[HSE06+SOC] BaMgF4 [Cmcm, orthorhombic], n-type carriers: thermopower at 600 K for a doping level of 1e+18 cm⁻³ = -495 uV/K, thermopower at 600 K for a doping level of 1e+19 cm⁻³ = -300 uV/K, thermopower at 600 K for a doping level of 1e+20 cm⁻³ = -125 uV/K
[r2SCAN+SOC] Ba2Lu2O5 [P4/mmm, tetragonal], n-type carriers: thermopower at 600 K for a doping level of 1e+18 cm⁻³ = -537 uV/K, thermopower at 600 K for a doping level of 1e+19 cm⁻³ = -340 uV/K, thermopower at 600 K for a doping level of 1e+20 cm⁻³ = -158 uV/K, thermopower at 600 K for a doping level of 1e+21 cm⁻³ = -45 uV/K
[HSE06+SOC] PbS [Cmcm], electrons: thermopower at 600 K for a doping level of 1e+18 cm⁻³ = -601 uV/K, thermopower at 600 K for a doping level of 1e+19 cm⁻³ = -406 uV/K, thermopower at 600 K for a doping level of 1e+20 cm⁻³ = -231 uV/K, thermopower at 600 K for a doping level of 1e+21 cm⁻³ = -88 uV/K
[HSE06+SOC] CsAsF6 [R-3, rhombohedral], n-type carriers: thermopower at 600 K for a doping level of 1e+18 cm⁻³ = -554 uV/K, thermopower at 600 K for a doping level of 1e+19 cm⁻³ = -357 uV/K, thermopower at 600 K for a doping level of 1e+20 cm⁻³ = -172 uV/K, thermopower at 600 K for a doping level of 1e+21 cm⁻³ = -48 uV/K